First-principles data

the aqueous cleavage of the Si-N bond of Si(OSiH3)2(NH2)-NHSiH3 (a cluster model of silicon oxynitride) by water (helped by H3PO4), 3 further explicit waters, etchant at 1 mol/L, associative path by PBE0-D3(BJ)/SMD//B3LYP-D4 (remark: this method missed its lab check; the change with temperature is unreliable; probably overstates the barrier, as another protonated group would leave first; ωB97M-V's Si-N barriers are far below those from measured etch rates) -> log10 of the Eyring rate per bond in s⁻¹ (80 °C, 1 mol/L of etchant) 7.4, log10 of the Eyring rate per bond in s⁻¹ (160 °C, 1 mol/L of etchant) 7.5
GeH(SiH3)(OH)-H + HO2⁻ reaction (Ge-H oxidation in water, cluster model of SiGe), 3 additional explicit water molecules, 1 M etchant, stepwise oxidation by ωB97M-V/C-PCM//B3LYP-D4 (remark: this method missed its lab check; the change with temperature is unreliable; probably too high, as this functional overestimates saddles with a long O-O bond; ωB97M-V's barriers for Ge and SiGe are far above those from measured etch rates) -> log10 of the Eyring rate per bond in s⁻¹ (80 °C, 1 mol/L of etchant) -5.1
the aqueous cleavage of the Si-O bond of Si(CH3)2(OH)-OSi(OH)3 (a cluster model of a low-k organosilicate) by HF with H3O⁺, 3 further explicit waters, etchant at 1 mol/L, its parts already together, direct path with no adduct by r2SCAN-D4/SMD//B3LYP-D4 (remark: this method missed its lab check; the change with temperature is unreliable; a lower path may exist) -> log10 of the Eyring rate per bond in s⁻¹ (80 °C, 1 mol/L of preassociated etchant) 0.5
the aqueous oxidation of the Si-Si bond of SiH2(OH)-Si(OH)3 (a cluster model of silicon) by H2O2, 3 further explicit waters, etchant at 1 mol/L, multistep oxidation by ωB97M-V/C-PCM//B3LYP-D4 (remark: this method missed its lab check; the change with temperature is unreliable) -> log10 of the Eyring rate per bond in s⁻¹ (80 °C, 1 mol/L of etchant) -1.6
cleavage of the Zr–O bond by aqueous F⁻ in the Zr(OH)2F-OZr(OH)3 cluster model of ZrO2, 3 extra explicit H2O, [etchant] = 1 M, incoming ligand coordinates to the metal first by r2SCAN-D4/SMD//B3LYP-D4 (remark: this method missed its lab check; the change with temperature is unreliable; the metal has fewer neighbors than in many solids, so may react far more easily than its film; the metal may hold too few waters; ωB97M-V's barriers on metals are below measured ones; forms with a further bridge, which can be much lower, were left out) -> log10 of the Eyring rate per bond in s⁻¹ (80 °C, 1 mol/L of etchant) 4.9
reaction in which H2O2 oxidizes the Si-Si bond of the silicon model cluster Si(OH)3-SiH3 in water, 3 additional explicit water molecules, 1 M etchant, stepwise oxidation by LC-ωPBE-D3(BJ)/SMD//B3LYP-D4 (remark: this method missed its lab check; the change with temperature is unreliable) -> log10 of the Eyring rate per bond in s⁻¹ (80 °C, 1 mol/L of etchant) -7.4
breaking of the Si–C bond in Si(OH)F2-CH2SiH3 (model cluster for SiC or SiCO) by aqueous HF, 1 M etchant, 3 more waters treated explicitly, associative channel by ωB97M-V/C-PCM//B3LYP-D4 (remark: this method missed its lab check; the change with temperature is unreliable) -> log10 of the Eyring rate per bond in s⁻¹ (80 °C, 1 mol/L of etchant) -11.2
Si-Si bond breaking by HF in the presence of H3O⁺ in water for silicon modeled as a Si(OH)3-SiH3 cluster, 3 additional explicit water molecules, 1 M preassociated etchant, associative pathway by LC-ωPBE-D3(BJ)/SMD//B3LYP-D4 (remark: this method missed its lab check; the change with temperature is unreliable) -> log10 of the Eyring rate per bond in s⁻¹ (80 °C, 1 mol/L of preassociated etchant) -6.3
aqueous cleavage of the Si-Si bond of SiH2(OH)-SiH2CH3 (a cluster model of carbon-doped silicon) by water, pure water, 3 explicit water molecules added, direct reaction, no adduct formed by DLPNO-CCSD(T)/CBS//B3LYP-D4 plus ωB97M-V/SMD solvation (remark: this method missed its lab check; the change with temperature is unreliable) -> log10 of the Eyring rate per bond in s⁻¹ (80 °C, in pure water) -9.2, log10 of the Eyring rate per bond in s⁻¹ (160 °C, in pure water) -6.5
aqueous cleavage of the Si-O bond of Si(CH3)2(OSi(CH3)3)-OSi(CH3)3 by OH⁻, 1 M etchant, 3 more waters treated explicitly, associative channel by LC-ωPBE-D3(BJ)/SMD//B3LYP-D4 (remark: this method missed its lab check; the change with temperature is unreliable) -> log10 of the Eyring rate per bond in s⁻¹ (80 °C, 1 mol/L of etchant) -4.1
aqueous cleavage of the Sn-O bond of Sn(CH3)(OH)2-OSn(OH)2CH3 (a cluster model of a tin-oxo resist) by acetic acid, 3 extra explicit H2O, [etchant] = 1 M, incoming ligand coordinates to the metal first by ωB97M-V/C-PCM//B3LYP-D4 (remark: this method missed its lab check; the change with temperature is unreliable; rough, as its top isn't a saddle; the metal has fewer neighbors than in many solids, so may react far more easily than its film; the metal may hold too few waters; ωB97M-V's barriers on metals are below measured ones; forms with a further bridge, which can be much lower, were left out) -> log10 of the Eyring rate per bond in s⁻¹ (80 °C, 1 mol/L of etchant) 9.7
the aqueous cleavage of the Ge-H bond of Ge(SiH3)2F-H (a cluster model of SiGe) by F⁻, 3 further explicit waters, etchant at 1 mol/L, associative path by LC-ωPBE-D3(BJ)/SMD//B3LYP-D4 (remark: this method missed its lab check; the change with temperature is unreliable; ωB97M-V's barriers for Ge and SiGe are far above those from measured etch rates) -> log10 of the Eyring rate per bond in s⁻¹ (80 °C, 1 mol/L of etchant) -11.9
the aqueous cleavage of the Si-C bond of Si(OH)3-CH2SiH3 (a cluster model of SiC or SiCO) by two HF, 3 further explicit waters, etchant at 1 mol/L, its parts already together, associative path by PBE0-D3(BJ)/SMD//B3LYP-D4 (remark: this method missed its lab check; the change with temperature is unreliable) -> log10 of the Eyring rate per bond in s⁻¹ (80 °C, 1 mol/L of preassociated etchant) -13.0
cleavage of the Ta–O bond by aqueous H2PO4⁻ in the TaO(OH)2-OTaO(OH)2 cluster model of Ta2O5, 3 extra explicit H2O, [etchant] = 1 M, incoming ligand coordinates to the metal first by LC-ωPBE-D3(BJ)/SMD//B3LYP-D4 (remark: this method missed its lab check; the change with temperature is unreliable; rough, as its top isn't a saddle; the metal has fewer neighbors than in many solids, so may react far more easily than its film; the metal may hold too few waters; ωB97M-V's barriers on metals are below measured ones; forms with a further bridge, which can be much lower, were left out) -> log10 of the Eyring rate per bond in s⁻¹ (80 °C, 1 mol/L of etchant) 4.5, log10 of the Eyring rate per bond in s⁻¹ (160 °C, 1 mol/L of etchant) 5.9
the aqueous cleavage of the Ga-N bond of GaCl2(H2O)-NH2 (a cluster model of GaN) by HF, 3 further explicit waters, etchant at 1 mol/L, a path on which the metal first binds the new group by LC-ωPBE-D3(BJ)/SMD//B3LYP-D4 (remark: this method missed its lab check; the change with temperature is unreliable; the metal has fewer neighbors than in many solids, so may react far more easily than its film; the metal may hold too few waters; ωB97M-V's barriers on metals are below measured ones) -> log10 of the Eyring rate per bond in s⁻¹ (80 °C, 1 mol/L of etchant) 3.3
cleavage of the Sc–N bond by aqueous F⁻ in the Sc(OH)2(H2O)-NHSc(OH)2(H2O) cluster model of ScN, 3 extra explicit H2O, [etchant] = 1 M, incoming ligand coordinates to the metal first by r2SCAN-D4/SMD//B3LYP-D4 (remark: this method missed its lab check; the change with temperature is unreliable; the metal has fewer neighbors than in many solids, so may react far more easily than its film; the metal may hold too few waters; ωB97M-V's barriers on metals are below measured ones; forms with a further bridge, which can be much lower, were left out) -> log10 of the Eyring rate per bond in s⁻¹ (80 °C, 1 mol/L of etchant) 7.3